DFT results

Formula; Space group; System; Theory; Remark; Result
ordered Al₀.₅Ga₀.₅H₃; Imma; -; PET-OMAD-S (machine-learned potential); -; formation enthalpy 0.11 eV per atom
InSbTe₂Se; -; ultrathin sheet; r2SCAN meta-GGA; doubtful: it includes the strain energy of another functional's geometry; mixing energy relative to isostructural InSbSe₃ and InSbTe₃ sheets 3.536 meV atom⁻¹
HfZrBr8; P2; neutral Br vacancy (site 2 of 4), 30-atom cell; r2SCAN meta-GGA; -; "calculated largest energy gap near the Fermi level 1.967 eV; calculated gap between the highest occupied and lowest unoccupied levels 0.984 eV"
Ta2Ag3W3; R-3m; -; DFT (PBE); -; "ρ_calc 15.08 g/cm3; ⟨d_NN⟩ 2.805 Å; lattice constant a 9.155 Å; cell parameter along the c axis 5.631 Å; mean bond length at the Ta site for 8-fold coordination 2.807 Å; mean bond length at the Ag site for 8-fold coordination 2.807 Å"
Sb2AsClBr2; Pmn21; -; PBE+D3(BJ); -; volume 27.6 Å³/atom
Ge₁₁C; P3m1; neutral Ge monovacancy (site 6 of 11), 36-atom host supercell, C-rich regime; DFT (PBE); -; formation energy 1.14 eV
GaAl₂ScO₆; R3; neutral Sc on the Ga site, 40-atom host supercell; rev-vdW-DF2; -; "calculated largest energy gap near the Fermi level 4.664 eV; calculated gap between the highest occupied and lowest unoccupied levels 4.664 eV"
Ga₂NP; P3m1; -; r2SCAN meta-GGA; -; "lattice constant a 3.526 Å; cell parameter along the c axis 11.59 Å"